First-principles data

| formula | system | method | dTS(H–H) of the breaking bond [Å] | modulus of the imaginary harmonic frequency of the transition structure on a rigid slab [1/cm] | net QTAIM charge on the adsorbate in the transition state [e] | E_ZPE(TS) − E_ZPE(IS) [eV] |
|---|---|---|---|---|---|---|
| H2(a) → 2 H(a) over Mo(321) predosed with Si to 16.2 atoms/nm² | A = 1.11 nm² | rev-vdW-DF2 | 0.94 | 746 | -0.29 | -0.01 |